First-principles data

crystal & symmetry & system & theory & remark & result \\
\hline
reaction Zr(MeCp)2* → Zr(MeCp)* + (MeCp)* on Al-terminated D023-ZrAl3(110) & - & - & rev-vdW-DF2 & this method missed its lab check & E$_{a}$ from the adsorbed reactant 0.76 eV \\
TaB2 & P6/mmm & Ni migration by the interstitial mechanism & r2SCAN & not checked against measurements; the ideal crystal is unstable in this method; a lower path may be missing & migration energy in the (001) plane 3.17 eV; migration energy for three-dimensional diffusion 3.23 eV; highest saddle-point energy along the Ni diffusion path relative to bulk Ni 7.32 eV; interstitial migration energy E$_{m}$ along a path that never takes a substitutional site 0.33 eV \\
reaction CpH* → (Cp)* + H* on Si-terminated HfSi(210) (axes b < c < a) & - & - & r²SCAN+rVV10//rev-vdW-DF2 & the same calculation in rev-vdW-DF2 missed its lab check; the saddle is mainly another motion than the bond's breaking & E$_{a}$ from the adsorbed reactant 0.45 eV; saddle-point energy with respect to the gaseous reactant -0.79 eV \\
amorphous-phase Ga$_{2}$O$_{3}$ & - & O atom (bonded to 3 Ga; 2.30 Å from the defect) at an O vacancy holding two H (charge 0; as two H on metals; the missing O was bonded to 3 Ga; nearest metals Ga at 1.7 Å, Ga at 2.1 Å, Ga at 2.9 Å, Ga at 3.2 Å and Ga at 3.5 Å) & r2SCAN & such values missed their lab check; a learned potential made the glass & electric quadrupole coupling constant C_Q of the O-17 nucleus 5.51 MHz; EFG asymmetry parameter η 0.46 \\
La–Sc co-doped polar o-phase ZrO$_{2}$ (Pca2_1) with La on 6.25% and Sc on 6.25% of cation sites, compensated by vacancies on 3.12% of O sites & - & stress-free, one quasi-random Zr28La2Sc2O62 cell, uniform polarization reversal through the tetragonal structure & HSE06 on r²SCAN+rVV10 geometries & not checked against measurements; a more distorted form of the stress-free polar phase is lower; the tetragonal structure is distorted; the reversed state isn't stable & energy barrier to the tetragonal phase 24.4 meV per formula unit \\
Ge(111) with one H bonded to every outermost Ge atom & - & etch step (*Ge)3GeCl + HF(g) → (*Ge)2GeClF + *GeH (HF breaking the Ge-Ge back bond), 1.25 nm² cell & ωB97M-V//r²SCAN+rVV10 & not checked against measurements & adsorption energy E$_{ads}$ prior to reaction, with negative values for exothermic adsorption -0.27 eV; reaction energy ΔE$_{r}$ from the isolated reactants to the product 0.57 eV \\
rhodium interstitial in amorphous GeS$_{2}$ & - & charge -1, Fermi level at mid-gap, mean over cells' lowest sites & HSE06 on r²SCAN geometries & not checked against measurements; a learned potential made the glass; the guest binds to a flaw of the glass in some cells & dissolution energy with respect to a free Rh atom -4.95 eV \\
the reaction 2 Ni(dmap)2(g) + 13 Al(CH3)2Cl(g) → Ni2Al3(s) + 7/2 Al(dmap)(CH3)2(g) + 1/2 Al(dmap)Cl2(g) + 6 Al(CH3)Cl2(g) + 13/2 C2H2(g) + 13 H2(g) & - & dmap: 1-dimethylamino-2-propoxide & ωB97M-V with measured sublimation enthalpies and rev-vdW-DF2's formation energy of the solid & this method missed its lab check & enthalpy of reaction at 298 K 8.46 eV \\
monoclinic HfO2 & P21/c & Mg on Hf's site next to Ti on Hf's site, net spin 1 μB at charge -1 and 0 μB at charge -2 & HISS + one-dimensional multiphonon theory with HSE06 coupling & one charge is never the lowest (negative U); the carrier changes its orbital on the way; the host also self-traps holes; from an extrapolated curve; near or past the s-wave limit, so it only shows fast capture; such values missed their lab check badly, and real capture can be far faster & direct multiphonon hole capture cross-section at 300 K, charge state -2 2.8e-12 cm² \\
polar o-Hf$_{0.5}$Zr$_{0.5}$O$_{2}$ with 3.12% of the cations replaced by Sr and 1.56% of the O sites left vacant as compensation & - & clamped to the polar phase's (111) plane at -2% biaxial strain, in its own lowest orientation, one quasi-random Zr16Hf15SrO63 cell & r²SCAN+rVV10 & - & O effective coordination number 3.4; average bond length of O 2.123 Å \\
H$_{3}$PO$_{4}$-facilitated splitting of the Si–N linkage of SiF$_{3}$-NHSiF$_{3}$ (a molecular model of silicon nitride) by water in aqueous media & - & 3 further explicit waters, etchant at 1 mol/L, associative path & ωB97M-V/SMD//B3LYP-D4 & this method missed its lab check & ΔE$_{elec}$ of hydrogen-transfer TS4 relative to infinitely separated reactants -94.7 kJ mol⁻¹; electronic energy of INT4 (adduct) relative to the separated reactants -95.4 kJ mol⁻¹; electronic energy of the fifth transition state relative to the separated reactants (Si-O breaks and H transfer) -44.1 kJ/mol; ΔE$_{el}$(INT5, adduct) vs. separated reactants -64.6 kJ mol⁻¹; electronic energy of transition state 6 with respect to the isolated reactants, Si-N cleavage -60.4 kJ mol⁻¹; electronic energy change from the isolated reactants to the product complex -82.3 kJ mol⁻¹ \\
amorphous indium zinc oxide with an atomic In:Zn ratio of 5:1 & - & In atom (bonded to 5 O; to 6 O without the defect; 3.52 Å from the defect) at an O vacancy holding one H (charge -1; as H on metal; the missing O was bonded to 3 In; nearest metals In at 1.9 Å, In at 2.0 Å, In at 3.4 Å, In at 3.5 Å and Zn at 3.5 Å) & HSE06 on r²SCAN geometries & such values missed their lab check, which had only other elements; a learned potential made the glass; it may ionize in a larger cell; metals trap two of the electrons, and in HSE06 such forms are almost never as stable as charge +1 & C_Q (e²qQ/h) of ¹¹⁵In -282 MHz \\
elemental silicon & - & platinum–sodium complex (Pt$_\text{Si}$–Na$_\text{i}$), charge 0, spin 1/2, about C1 symmetry, nucleus: Pt with 4 Si at 2.32 to 2.38 Å and 1 Na at 2.67 Å, part of the defect and with the most spin & r²SCAN on HSE06 geometries & transition-metal guests' couplings missed their lab check; the ground state is unsure; much of the isotropic part may be the PAW potential's error; the orbital term is left out, and may be large; in a test radical the isotropic part was over 25% off the all-electron value & A$_{iso}$(¹⁹⁵Pt) -327 MHz \\
a free-standing (011) film of 8 cation layers cut from polar orthorhombic (Pca21) ZrO2 & - & polar axis c, with 3 × (O replaced by 2 F) on each face per 38 Å² cell & r²SCAN+rVV10 & not checked against measurements & E$_{vac}$(P+ face) − E$_{vac}$(P− face) -0.36 eV \\
NH$_{2}$/NH$_{3}$-terminated GaN(0001) (3:1, one ligand on every top Ga) after NH$_{2}$-to-Br exchange at 2.9 sites/nm² & - & 1.05 nm² cell & r²SCAN+rVV10 & a rebuilt layer, which a real surface needn't reach; the polar slab has an unscreened field & n$_{bb}$,broken per simulation cell 3 \\
platinum interstitial in amorphous Si$_{2}$N$_{2}$O & - & charge -1, Fermi level at mid-gap, mean over cells' lowest sites & r²SCAN+rVV10 on r²SCAN geometries & not checked against measurements; a learned potential made the glass & solution energy relative to bulk Pt 2.16 eV; dissolution energy with respect to a free Pt atom -3.95 eV \\
O/Ir(111) with 11.8 O atoms nm⁻² adsorbed on the originally clean surface & - & 0.76 nm² cell & r²SCAN+rVV10 & a rebuilt layer, which a real surface needn't reach & average Bader atomic charge before the modification, for lifted surface Ir bonded to 4 of the added O -0.07 e; final mean Bader charge on lifted surface Ir with 4 bonds to added O 1.35 e; avg. d(Ir–Ir) of intact backbonds before modification (lifted surface Ir bound to 4 added O) 2.711 Å; bond length d$_{avg}$ after modification (unbroken backbonds to Ir neighbors, lifted surface Ir coordinated to 4 added O) 2.918 Å \\
gas-phase reaction Al(CH$_{3}$)$_{2}$Cl + HBr → Al(CH$_{3}$)$_{2}$Br + HCl & - & - & ωB97X-D3(BJ) & - & Al-Br bond length in the first product (bond formed by the reaction) 2.27 Å; first-product Mayer bond order for the newly created Al–Br bond 1.12; Hirshfeld charge of Al in the first product 0.55 e; H–Cl internuclear separation for the new bond in the second-listed product 1.28 Å; MBO of the newly formed H–Cl bond in product 2 0.99 \\
saturated AlN(10-10) with one Al–OH bond per topmost Al and one N–H bond per topmost N & - & band of the O-H stretch of weakly hydrogen-bonded OH bonded to Al (one mode per cell) at the reacting site after the step O-H* + HfCl4 → O-HfCl3* + HCl, 0.9 nm² cell & rev-vdW-DF2 & not checked against measurements; the product may have lower forms & surface-normal component of the infrared intensity per cell 0.0 km/mol \\
amorphous InGaZnO4 of low density (5.24 g/cm³) & - & O atom (bonded to 2 Ga and 1 Zn; 2.44 Å from the defect) at an O vacancy with one H 2.5 Å away (charge -1; as H on metal; the missing O was bonded to 2 In and 2 Zn; the metals nearest to the vacant site are In at 1.7 Å, Zn at 1.8 Å, In at 2.1 Å, Zn at 2.3 Å and Ga at 3.4 Å) & r2SCAN & such values missed their lab check; a learned potential made the glass; it may ionize in a larger cell; metals trap two of the electrons, and in HSE06 such forms are almost never as stable as charge +1 & electric quadrupole coupling constant C_Q of the O-17 nucleus 6.01 MHz; EFG asymmetry parameter η 0.39 \\
a-Si$_{3}$N$_{4}$ with 4.3 NH$_{2}$/nm² and 4.3 NH/nm² & - & etch step (*N)2(*NH)SiF + HF(g) + NH3(g) → (*N)2SiF2 + *NH2 + NH3(g) (HF breaking the Si-N back bond (to *NH), with NH3 as the proton's relay), at the Si that starts bonded to F at 1.61, N at 1.70, N at 1.78 and N at 1.82 Å, whose 1.70 Å bond breaks, 1.16 nm² cell & RPBE//r²SCAN+rVV10 & not checked against measurements; its edge-sharing tetrahedra may be unusually reactive; one patch of a glass that a learned potential made; one site of one small amorphous model; other bonds change too; the surface is metastable, as it has a lower form & reaction energy ΔE$_{r}$ (free reactants → free products) 1.71 eV; E(adsorbed products) − E(separated reactants) 1.81 eV; desorption energy E$_{des}$ of the volatile product -0.10 eV \\
zircon-type hafnium(IV) silicate & - & titanium interstitial defect (Ti$_\text{i}$), in the lowest form on its migration path & HSE06 & depends on the cell's size; a rival form or path lies close; not checked against measurements & relaxation volume (charge state +4, electron reservoir at the VBM) 15.3 Å³; relaxation volume for q = +4, E$_{F}$ at the CBM 31.1 Å³ \\
ReCl$_{5}$ + (CH$_{3}$)$_{3}$CNH$_{2}$ → Re((CH$_{3}$)$_{3}$CNH)Cl$_{4}$ + HCl (protonolysis, gas phase) & - & - & ωB97X-D3(BJ) & - & entropy change of the reaction at 298 K and 1 bar -26.6 J/(mol K); reaction zero-point energy change ΔE$_{ZPE}$ -10.6 kJ mol⁻¹ \\
the aqueous cleavage of the Si-N bond of Si(OSiH3)2(NH2)-NHSiH3 (a cluster model of silicon oxynitride) by HF with H3PO4 & - & 3 further explicit waters, etchant at 1 mol/L, its parts already together, associative path & r²SCAN-D4/SMD//B3LYP-D4 & this method missed its lab check & ΔG of the seventh saddle point relative to separated reactants, breaking of the Si-N bond, 25 °C -27.5 kJ mol⁻¹; Gibbs energy ΔG of the post-reactive complex relative to the reactants at infinite separation (25 °C) -83.0 kJ mol⁻¹ \\
amorphous-phase In$_{2}$O$_{3}$ & - & O atom (bonded to 3 In; 3.27 Å from the defect) at interstitial H (charge -1; as a hydroxyl; nearest metals In at 2.6 Å, In at 2.7 Å, In at 2.8 Å, In at 3.5 Å and In at 3.6 Å) & LAK on r²SCAN geometries & such values missed their lab check; a learned potential made the glass; the structure isn't a minimum in HSE06; it may ionize in a larger cell; metals trap two of the electrons, and in HSE06 such forms are almost never as stable as charge +1; includes a lasting rearrangement of the glass & electric quadrupole coupling constant C_Q of the O-17 nucleus 4.04 MHz \\
amorphous gallium zinc oxide with an atomic Ga:Zn ratio of 5:1 & - & Ga atom (bonded to 4 O; 2.87 Å from the defect) at an O vacancy holding one H (charge -1; as H on metal; the missing O was bonded to 3 Ga; nearest metals Ga at 1.6 Å, Ga at 1.7 Å, Ga at 2.2 Å, Ga at 3.2 Å and Ga at 3.3 Å) & LAK on r²SCAN geometries & such values missed their lab check; a learned potential made the glass; metals trap two of the electrons & nuclear quadrupole coupling constant C_Q of ⁷¹Ga 22.3 MHz \\
OH-terminated α-cristobalite SiO$_{2}$(101) with 4.9 OH nm⁻² as single silanols & - & reaction O-H* + TiCp(NMe2)3 → O-Ti(C5H5)(NMe2)2* + HNMe2 (first ligand exchange), 1.63 nm² cell & HSE06-D3(BJ)//r²SCAN+rVV10 & r2SCAN+rVV10 missed its lab check on barriers; a barrierless path may exist; a higher saddle may lie on the way; the saddle covers only a later part of the step & energy barrier from the path's initial state 0.27 eV; ΔE‡ relative to separated reactants -1.05 eV \\
Ga-substituted Si$_{3}$Ge (P-4m2, 1.56% of Ge atoms replaced, dopant density 1.9×10²⁰ cm⁻³) & - & ordered alloy, periodic array of neutral dopants, at the undoped r2SCAN lattice, no spin-orbit coupling & LAK on r²SCAN geometries & the same calculation in HSE06 missed its lab check & optical (conductivity) effective mass of holes 0.334 m₀; bare plasma frequency ω$_{p}$ 0.882 eV \\
the reactant complex of the gas-phase ligand exchange Si(OCH3)4 + AlCl3 → SiCl(OCH3)3 + Al(CH3O)Cl2 & - & singlet & ωB97X-D3(BJ) & - & S − S(separated reactants) at 298 K and 1 bar -164.2 J/(mol K); total Hirshfeld charge of the reactant 1 fragment 0.30 e \\
amorphous In-Ga-Zn oxide (In:Ga:Zn = 3:1:1) & - & O atom (bonded to 2 In, 1 Ga and 1 Zn; 3.85 Å from the defect) at interstitial H (charge +1; as a hydroxyl; nearest metals Zn at 2.3 Å, In at 2.6 Å, In at 2.6 Å, In at 2.6 Å and In at 3.0 Å) & LAK on r²SCAN geometries & such values missed their lab check; a learned potential made the glass; the structure isn't a minimum in HSE06; includes a lasting rearrangement of the glass & electric quadrupole coupling constant C_Q of the O-17 nucleus 3.73 MHz \\
Ru$_{2}$Al$_{3}$ & I4/mmm, No. 139 & zinc diffusing by the vacancy mechanism, on Ru's site, paired with a vacancy of Ru & RPBE on r²SCAN geometries & the same calculation in r2SCAN missed its lab check; an upper bound & Q at fixed vacancy concentration 2.70 eV \\
clean (11-20) surface of the 4H polytype of SiC & - & surface Si atom (bonded to 3 C, and to Cl of the adsorbate; level with the adsorbate-free surface's top heavy atom) beside reacted HCl (split into Cl (on Si) and H (on C)), coverage 0.93 per nm² & PBEsol ΔSCF on r²SCAN+rVV10 geometries & other products may be lower & Si 2p3/2 core ionization energy (relative to the vacuum level of the surface with no adsorbate, calibrated using one experimental peak) 105.64 eV; Si 2p3/2 BE shift from the substrate signal 0.07 eV \\